## Nb3C2 (R-3c), (0001) surface, 12.5 Å film
DFT-PBEsol results
theoretical E_gap: 0.0 eV

## monoclinic ordered In₀.₂₅Al₀.₇₅Sb (#8)
DFT-PBEsol results
theoretical lowest direct band-gap energy E_dir: 0.917 eV

## tetragonal Ca₂PoTe (#123)
WC results
remark: doubtful: it includes the strain energy of another functional's geometry
ΔH_mix relative to CaPo (Fm3̄m) and CaTe (Fm3̄m): 5.922 meV atom⁻¹

## Pt2PdTe6 (P-31m)
PBEsol+DMFT results
maximum long-time d-shell magnetic moment in the paramagnetic phase: 0.042 Bohr magnetons
maximum instantaneous local moment of a d shell: 0.805 Bohr magnetons
quasiparticle mass enhancement: 1.012

## rhombohedral Ba₂AgCu (#160), (112̄0) slab, film thickness 6.9 Å
DFT-r2SCAN results
γ_surf: 0.5 J/m²

## cubic SnTe₂ (#205), (110) slab, film thickness 7.9 Å
DFT-r2SCAN results
remark: doubtful: the gap is so narrow that the bands may be crossed or inverted
theoretical lowest direct band-gap energy E_dir: 0.381 eV

## monoclinic CuInW₂O₈ (#3), N incorporated on the O sublattice (site 3 of 4), site fraction 1/16
DFT-r2SCAN results
net spin magnetisation per cell: 1 Bohr magnetons
highest spin magnetic moment among all atomic sites: 0.471 Bohr magnetons

## rhombohedral Ru₃Te₈ (#148), P incorporated on the Te sublattice (3-fold site), site fraction 1/24
DFT-r2SCAN results
unit-cell parameter a: 9.305 angstrom
unit-cell edge length c: 10.92 angstrom
average distance from the impurity site to the 3 nearest atoms: 2.361 angstrom
relative change in mean atomic volume: -0.708 %

## tetragonal Zr₄NiBi₂ (#140)
MACE-MPA-0 (machine-learned potential) results
bulk modulus: 68 GPa

## cubic Nb₆NiAu (#200), neutral Au vacancy, supercell size: 32 atoms
DFT-r2SCAN results
average outward displacement of the defect's nearest neighbors: -0.064 angstrom
maximum displacement of a host atom from its unrelaxed position: 0.069 angstrom

## tetragonal BaTiPt (#129), Au incorporated on the Pt sublattice, site fraction 1/8
MS0 results
remark: doubtful: it includes the strain energy of another functional's geometry
substitution energy E_sub: 0.8 eV

## Cs2CaClI3 (Immm), (010) surface, 6.0 Å film
DFT-PBEsol results
CBM depth below vacuum: 1.6 eV